First-principles data

oxygen vacancy with incorporated nitrogen near the interface between amorphous Al2O3 and the amorphous InGaZnO4 beneath it (at a depth of 0.4 Å in amorphous Al2O3 from interface 2) was studied in HSE06 hybrid DFT (remark: one site in one model; not checked against measurements), where its dissociation energy for release of a free N atom, defect charge q = 0 in both initial and final states equals 4.56 eV.